Task: estimate the PBEsol on rescaled r²SCAN geometries result for a free-standing (0001) nanofilm (thickness 0.65 nm) of hexagonal Os (P63/mmc) (slab of 3 atomic layers, ordered Cl adlayer (7.7 atoms/nm²) on the top surface) (remark: not checked against measurements; the adsorbed atoms are so close that they probably repel and overlap).
Answer: [E(slab + n Cl) − E(slab) − (n/2) E(Cl2)]/n without ZPE -1.63 eV